Calculated properties

Within PW91, the (100) surface of Pb5Se3Te2 in C2/m (12.9 Å film) (remark: doubtful: it includes the strain energy of another functional's geometry) is found to have a specific surface energy of 0.35 J m⁻².
a rhombohedral AlLiS$_2$(11$\bar{2}$0) slab in No. 160 (thickness t = 3.8 Å) was studied in PET-OMAD-S (machine-learned potential), where its specific surface energy equals 0.15 J m⁻².
a tetragonal Co$_2$SrP$_2$(101) slab in No. 139 (thickness t = 3.5 Å) was studied in r²SCAN (remark: doubtful: it includes the strain energy of another functional's geometry), where its specific surface energy equals 1.26 J m⁻².
Within GGA-PBEsol, a rhombohedral ordered Zr$_{0.5}$Ti$_{0.5}$N(11$\bar{2}$0) slab in No. 166 (thickness t = 4.7 Å) is found to have a specific surface energy of 2.96 J m⁻².
Within EAM (force field), the (001) surface of B19 TiPt in Pmma (9.6 Å film) is found to have a specific surface energy of 1.60 J m⁻².
a rock-salt SnSe(001) slab (thickness t = 14.9 Å) was studied in GGA-PBE (remark: doubtful: it includes the strain energy of another functional's geometry), where its specific surface energy equals 0.15 J m⁻².
Within r²SCAN, a marcasite-type RuSb$_2$(010) slab (thickness t = 13.3 Å) (remark: doubtful: it includes the strain energy of another functional's geometry) is found to have a specific surface energy of 1.20 J m⁻².
a hexagonal AuPd(11$\bar{2}$0) slab in No. 187 (thickness t = 7.0 Å) was studied in GGA-PBEsol, where its specific surface energy equals 1.61 J m⁻².
Within r²SCAN, the (111) surface of W in Im-3m (7.4 Å film) (remark: doubtful: it includes the strain energy of another functional's geometry) is found to have a specific surface energy of 3.96 J m⁻². Experimentally, W (Im-3m) has a mean surface energy of 2.9 J/m².
Within PET-MAD-S 1.6 (machine-learned potential), the (010) surface of FeB-type HfSi in Pnma (7.6 Å film) is found to have a specific surface energy of 2.05 J m⁻².
Within GGA-PBE, the (110) surface of RuIr in P4/mmm (3.8 Å film) is found to have a specific surface energy of 2.99 J m⁻².
Within PBE+D3(BJ), the (110) surface of LiZnN in F-43m (5.2 Å film) (remark: doubtful: it includes the strain energy of another functional's geometry) is found to have a specific surface energy of 1.62 J m⁻².
The (11-20) surface of AlGaAs2 in P3m1 (16.0 Å film) was studied in PBE+D3(BJ) (remark: doubtful: it includes the strain energy of another functional's geometry), where its specific surface energy equals 0.85 J m⁻².
a Pt2Mo-type Ni$_2$V(010) slab (thickness t = 3.6 Å) was studied in MEAM (force field), where its specific surface energy equals 2.46 J m⁻².
a tetragonal NiCaGeH(100) slab in No. 129 (thickness t = 7.9 Å) was studied in GGA-PBE (remark: doubtful: it includes the strain energy of another functional's geometry), where its specific surface energy equals 0.93 J m⁻².
Within MACE-MPA-0 (machine-learned potential), a β-SbO$_2$(001) slab in No. 15 (thickness t = 6.5 Å) is found to have a specific surface energy of 1.22 J m⁻².
Within LDA, a xenotime YPO$_4$(110) slab (thickness t = 4.9 Å) is found to have a specific surface energy of 1.19 J m⁻².
an orthorhombic Ta$_2$HfC$_3$(001) slab in No. 71 (thickness t = 14.4 Å) was studied in GGA-PBE, where its specific surface energy equals 3.59 J m⁻².
Within GGA-PBEsol, a fcc Ac(110) slab (thickness t = 11.7 Å) is found to have a specific surface energy of 0.77 J m⁻².
a trigonal Al$_3$CuPt(11$\bar{2}$0) slab in No. 156 (thickness t = 4.2 Å) was studied in SevenNet-0 (machine-learned potential), where its specific surface energy equals 1.06 J m⁻².
The (001) surface of monoclinic ZrO2 in P21/c (7.8 Å film) was studied in LDA (remark: doubtful: it includes the strain energy of another functional's geometry), where its specific surface energy equals 1.77 J m⁻². In experiments on ZrO2 (monoclinic, P21/c), the mean surface energy is 3.4 J/m² (surface enthalpy, anhydrous surface, averaged over facets, calorimetry on nanoparticles).
Within LDA, a tetragonal Al$_2$NiTi(100) slab in No. 139 (thickness t = 4.3 Å) (remark: doubtful: it includes the strain energy of another functional's geometry) is found to have a specific surface energy of 1.70 J m⁻².
Within GGA-PBE, a monoclinic HfO$_2$(001) slab (thickness t = 7.9 Å) is found to have a specific surface energy of 1.23 J m⁻².
a wurtzite HgS(11$\bar{2}$0) slab (thickness t = 10.4 Å) was studied in rSCAN (remark: doubtful: it includes the strain energy of another functional's geometry), where its specific surface energy equals 0.17 J m⁻².